methylated a-SiO2 (SiOCH model) with 2.8 Si-CH3 and 1.4 OH per nm², hexanethiol adsorbed, 1.45 nm² cell, gas at 10 Pa by transition-state theory on r²SCAN+rVV10 (remark: not checked against measurements; one patch of a glass that a learned potential made; the slab may have a lower form) → log10 of the equilibrium fractional coverage of the molecular (non-dissociated) precursor state at 250 °C, ignoring its reactions -6.1
bare ruthenium(0001), (ethylcyclopentadienyl)(pyrrolyl)ruthenium adsorbed on a full inhibitor layer of bis(dimethylamino)dimethylsilane (bound by SiMe2(NMe2)2 → SiC6H17N2* + ½ H2; 1.9 per nm²), 1.57 nm² cell, gas at 10 Pa by transition-state theory on rev-vdW-DF2//r²SCAN+rVV10 (remark: not checked against measurements; it binds more strongly between the inhibitors; rates may be too high at low temperature; with estimated vibrations) → log10 of the equilibrium fractional coverage of the molecular (non-dissociated) precursor state at 250 °C, ignoring its reactions -8.7
bare Mo(110), bis(ethylcyclopentadienyl)ruthenium adsorbed on a full inhibitor layer of 3-hexyne (bound by hexyne → C6H9* + ½ H2; 3.3 per nm²), 1.54 nm² cell, gas at 10 Pa by transition-state theory on rev-vdW-DF2//r²SCAN+rVV10 (remark: not checked against measurements; with estimated vibrations) → log10 of the equilibrium fractional coverage of the molecular (non-dissociated) precursor state at 250 °C, ignoring its reactions -8.5
β-Si3N4(0001) with 6.0 OH and 6.0 NH per nm², aniline adsorbed, 1.50 nm² cell, gas at 10 Pa by transition-state theory on rev-vdW-DF2//r²SCAN+rVV10 (remark: not checked against measurements; the slab has a lower form) → log10 of the equilibrium fractional coverage of the molecular (non-dissociated) precursor state at 250 °C, ignoring its reactions -7.1